{"formula": "fluorite-type Al2Cu", "case": "neutral aluminum vacancy, 24-atom cell, Al-rich", "xc": "MACE-MPA-0 (machine-learned potential)", "defect formation enthalpy ΔH_f [eV]": 1.8}
{"formula": "Ta", "sg": "Im-3m", "case": "neutral Ta vacancy, 32-atom cell, from the pure elements", "experiment": "Ta (Im-3m): vacancy formation energy = 2.8 eV (monovacancy formation enthalpy, positron annihilation)", "xc": "spline MEAM (force field)", "defect formation enthalpy ΔH_f [eV]": 1.9}
{"formula": "Ta2VOs", "sg": "Fm-3m", "case": "neutral V-on-Ta antisite, 32-atom cell, from the pure elements", "xc": "PET-OMat-S (machine-learned potential)", "defect formation enthalpy ΔH_f [eV]": 0.3}
{"formula": "ZrTi3O8", "sg": "Cm", "case": "neutral titanium vacancy (site 2 of 3), 36-atom cell, from the pure elements", "xc": "vdW-DF-C09", "remark": "doubtful: it includes the strain energy of another functional's geometry", "defect formation enthalpy ΔH_f [eV]": 15.7}
{"formula": "Ge5Si", "sg": "P3m1", "case": "neutral antisite germanium on the silicon sublattice, 24-atom cell, Ge-rich", "xc": "PBEsol", "defect formation enthalpy ΔH_f [eV]": 0.1}
{"formula": "potassium palladium(II) chloride (K2PdCl4)", "sg": "P4/mmm", "case": "neutral potassium vacancy, 28-atom cell, from the pure elements", "xc": "MACE-MPA-0 (machine-learned potential)", "defect formation enthalpy ΔH_f [eV]": 3.7}
{"formula": "BaSrTiSnO6", "sg": "Pmm2", "case": "neutral interstitial titanium, 30-atom cell, from the pure elements", "xc": "r²SCAN", "remark": "doubtful: it includes the strain energy of another functional's geometry", "defect formation enthalpy ΔH_f [eV]": 5.6}
{"formula": "carbon (C)", "sg": "Fmmm", "case": "neutral hydrogen in an interstitial position, 48-atom cell, from the pure elements", "xc": "rVV10", "remark": "doubtful", "defect formation enthalpy ΔH_f [eV]": 2.2}
{"formula": "BeTa2", "sg": "I4/mcm", "case": "neutral antisite beryllium on the tantalum sublattice, 24-atom cell, Ta-rich", "xc": "PBEsol", "defect formation enthalpy ΔH_f [eV]": 2.1}
{"formula": "MoSi2C3", "sg": "P3m1", "case": "neutral C-on-Si antisite (site 1 of 4), 48-atom cell, from the pure elements", "xc": "PET-OMat-S (machine-learned potential)", "defect formation enthalpy ΔH_f [eV]": 3.7}
{"formula": "In2Ga2As3P", "sg": "Fmm2", "case": "neutral antisite gallium on the indium sublattice, under -1% of biaxial strain in the (010) plane ({100} on the underlying tetragonal axes), 32-atom cell, from the pure elements", "xc": "PBE+D3(BJ)", "defect formation enthalpy ΔH_f [eV]": -0.4}
{"formula": "Ti6ZnSn", "sg": "P-6m2", "case": "neutral Ti vacancy (site 2 of 2), 24-atom cell, from the pure elements", "xc": "revPBE", "remark": "doubtful: it includes the strain energy of another functional's geometry", "defect formation enthalpy ΔH_f [eV]": 1.6}
{"formula": "dibismuth tritelluride (Bi2Te3)", "sg": "R-3m", "case": "neutral antisite bismuth on the tellurium sublattice (6-fold site), 35-atom cell, Te-rich", "xc": "r²SCAN+D4", "remark": "doubtful: it includes the strain energy of another functional's geometry", "defect formation enthalpy ΔH_f [eV]": 2.1}
{"formula": "Cd4Zn2S3Se3", "sg": "P3m1", "case": "neutral cadmium vacancy (site 4 of 4), 36-atom cell, from the pure elements", "xc": "PBE", "defect formation enthalpy ΔH_f [eV]": 3.8}
{"formula": "ferroelectric SnPS3", "case": "neutral sulfur vacancy (site 1 of 6), 40-atom cell, from the pure elements", "xc": "MACE-MPA-0 (machine-learned potential)", "defect formation enthalpy ΔH_f [eV]": 1.0}
{"formula": "Au2Ag", "sg": "P-3m1", "case": "neutral gold vacancy, 27-atom cell, Ag-rich", "xc": "MACE-MPA-0 (machine-learned potential)", "defect formation enthalpy ΔH_f [eV]": 0.5}
{"formula": "NiPtF6", "sg": "R-3", "case": "neutral hydrogen in an interstitial position, 32-atom cell, from the pure elements", "xc": "WC", "remark": "doubtful: it includes the strain energy of another functional's geometry", "defect formation enthalpy ΔH_f [eV]": 0.2}
{"formula": "GeSi7", "sg": "R3m", "case": "neutral hydrogen in an interstitial position, under +1% of biaxial strain in the (0001) plane ({111} on the underlying cubic axes), 32-atom cell, from the pure elements", "xc": "SevenNet-0 (machine-learned potential)", "defect formation enthalpy ΔH_f [eV]": 0.8}
{"formula": "HfGeO4", "sg": "I41/a", "case": "neutral Hf-on-Ge antisite, 24-atom cell, from the pure elements", "xc": "PBE", "remark": "doubtful", "defect formation enthalpy ΔH_f [eV]": -5.1}
{"formula": "InAlO3", "sg": "P63/mmc", "case": "neutral O vacancy (3-fold site), 30-atom cell, from the pure elements", "xc": "RPBE", "defect formation enthalpy ΔH_f [eV]": 5.8}
{"formula": "GeSi3O8", "sg": "Cmmm", "case": "neutral oxygen vacancy (site 2 of 3), 24-atom cell, from the pure elements", "xc": "SevenNet-l3i5 (machine-learned potential)", "defect formation enthalpy ΔH_f [eV]": 5.0}
{"formula": "SnSi2Ge3", "sg": "I-4m2", "case": "neutral germanium vacancy (next to 4 Si), 54-atom cell, from the pure elements", "xc": "PBEsol", "remark": "doubtful", "defect formation enthalpy ΔH_f [eV]": 2.6}
{"formula": "BeZnO2", "sg": "I-42d", "case": "neutral oxygen vacancy, 32-atom cell, from the pure elements", "xc": "MACE-MPA-0 (machine-learned potential)", "defect formation enthalpy ΔH_f [eV]": 5.4}
{"formula": "In2GeSiO7", "sg": "Cm", "case": "neutral In interstitial, 33-atom cell, from the pure elements", "xc": "LAK", "remark": "doubtful: it includes the strain energy of another functional's geometry", "defect formation enthalpy ΔH_f [eV]": 4.5}
{"formula": "Cu2InGaO4", "sg": "P-3m1", "case": "neutral indium vacancy, 32-atom cell, from the pure elements", "xc": "MACE-MPA-0+D3(BJ) (machine-learned potential)", "defect formation enthalpy ΔH_f [eV]": 5.1}
{"formula": "In4PSb3", "sg": "Pmm2", "case": "neutral In vacancy (next to 1 P and 3 Sb), 32-atom cell, from the pure elements", "xc": "PET-OMat-S (machine-learned potential)", "defect formation enthalpy ΔH_f [eV]": 2.4}
{"formula": "Si3Ge5", "sg": "Pmm2", "case": "neutral germanium vacancy (site 2 of 4), under +0.75% of biaxial strain in the (100) plane ({110} on the underlying cubic axes), 32-atom cell, Ge-rich", "xc": "PET-OMAD-S (machine-learned potential)", "defect formation enthalpy ΔH_f [eV]": 2.4}
{"formula": "WC-type niobium(III) nitride", "case": "neutral niobium vacancy, 54-atom cell, Nb-rich", "xc": "PBE", "defect formation enthalpy ΔH_f [eV]": 3.4}
{"formula": "cubic rubidium hexabromotellurate(IV)", "case": "neutral interstitial bromine, 36-atom cell, from the pure elements", "xc": "r²SCAN", "remark": "doubtful", "defect formation enthalpy ΔH_f [eV]": 2.2}
{"formula": "SnPtS2Se2", "sg": "P2/m", "case": "neutral Pt-on-Se antisite, 24-atom cell, from the pure elements", "xc": "r²SCAN", "remark": "doubtful: it includes the strain energy of another functional's geometry", "defect formation enthalpy ΔH_f [eV]": 1.4}
{"formula": "WMoB4", "sg": "R3m", "case": "neutral molybdenum vacancy, 24-atom cell, from the pure elements", "xc": "PW91", "remark": "doubtful: it includes the strain energy of another functional's geometry", "defect formation enthalpy ΔH_f [eV]": 2.6}
{"formula": "Zn3PbSn2P6", "sg": "P-4m2", "case": "neutral P interstitial, 24-atom cell, from the pure elements", "xc": "PET-OMat-S (machine-learned potential)", "defect formation enthalpy ΔH_f [eV]": 1.2}